Calculated properties

r2SCAN gives monoclinic Hf2TiO6(2 1 -1) [P21/c] an E_vac − E_VBM of 7.29 eV. PBEsol predicts that tetragonal LiCuO(1 1 0) [I4/mmm] has an E_vac − E_VBM of 3.90 eV. r2SCAN+rVV10 gives monoclinic BiIn2O3F3(1 3 1) [P21/c] an E_vac − E_VBM of 7.08 eV. r2SCAN gives rhombohedral KRhGeSeS3(0001) [R-3] an E_vac − E_VBM of 4.86 eV. r2SCAN gives the (001) surface of NbVO5 [P4/nmm] an E_vac − E_VBM of 8.01 eV. r2SCAN predicts that normal spinel magnesium orthostannate(1 1 0) [Fd-3m] has an E_vac − E_VBM of 5.90 eV. r2SCAN predicts that inverse spinel magnesium indium oxide(1 1 0) [Imma] has an E_vac − E_VBM of 5.64 eV. r2SCAN gives the (12-2) surface of Hg8Cd7PdO16 [P-1] an E_vac − E_VBM of 5.01 eV. r2SCAN predicts that the (10-10) surface of La3TaSeS6 [P63] has an E_vac − E_VBM of 5.74 eV. r2SCAN gives hexagonal AuScO2(10-10) [P63/mmc] an E_vac − E_VBM of 5.22 eV. r2SCAN+rVV10 predicts that monoclinic LiAgF4(0 1 0) [C2/c] has an E_vac − E_VBM of 9.09 eV. r2SCAN+U+rVV10 predicts that triclinic Na7Fe9O18(0 0 1) [P-1] has an E_vac − E_VBM of 4.57 eV. r2SCAN+rVV10 gives the (001) surface of YSb3Se6 [P21/m] an E_vac − E_VBM of 5.54 eV. r2SCAN+U+rVV10 gives the (110) surface of Cu2SO4 [I41/a] an E_vac − E_VBM of 5.99 eV. r2SCAN predicts that hexagonal RbAc6P5Te2(0001) [P63/mmc] has an E_vac − E_VBM of 1.91 eV. r2SCAN+rVV10 predicts that orthorhombic Li5MgSbSe2(0 1 0) [Imm2] has an E_vac − E_VBM of 3.85 eV. r2SCAN+rVV10 predicts that trigonal Ca3Pb2As2Se2(0001) [P-3m1] has an E_vac − E_VBM of 4.19 eV. r2SCAN+rVV10 gives the (001) surface of Ba2InAs2F [I-42d] an E_vac − E_VBM of 3.53 eV. r2SCAN predicts that rhombohedral perovskite praseodymium aluminate(10-14) (remark: 4f levels left out) has an E_vac − E_VBM of 6.60 eV. r2SCAN+U+rVV10 predicts that monoclinic Tl4Cu11Sn3O18(0 0 1) [C2/m] has an E_vac − E_VBM of 4.84 eV. r2SCAN+rVV10 gives the (0001) surface of Bi2S3 [R-3m] an E_vac − E_VBM of 6.39 eV. r2SCAN predicts that the (001) surface of Zn10InGa3O16 [P2/m] has an E_vac − E_VBM of 6.62 eV. PBEsol predicts that the (0001) surface of Tl2TiF6 [P-3m1] has an E_vac − E_VBM of 7.39 eV. r2SCAN predicts that orthorhombic Ni7O8(1 0 1) [Cmmm] has an E_vac − E_VBM of 5.08 eV. r2SCAN predicts that the (0 1 0) face of orthorhombic strontium lanthanum gallate (SrLaGaO4) [Cmcm] has an E_vac − E_VBM of 4.50 eV. r2SCAN predicts that orthorhombic NaLiS(1 0 0) [Pnma] has an E_vac − E_VBM of 3.53 eV. r2SCAN gives monoclinic PbTi2O6(1 0 -1) [C2/m] an E_vac − E_VBM of 7.28 eV. r2SCAN predicts that ilmenite sodium antimonate(0001) has an E_vac − E_VBM of 5.63 eV. r2SCAN predicts that the (1 1 0) face of monoclinic lutetium pyrogermanate (Lu2Ge2O7) [C2/m] has an E_vac − E_VBM of 7.10 eV. r2SCAN predicts that the (001) surface of LaBi2O4Cl [P4/mmm] has an E_vac − E_VBM of 7.01 eV. r2SCAN+rVV10 gives rhombohedral ordered Hg0.5Zn0.5Se0.5S0.5(11-20) [R3m] an E_vac − E_VBM of 5.88 eV. r2SCAN gives tetragonal Li2ZnF4(1 1 0) [P4122] an E_vac − E_VBM of 7.60 eV.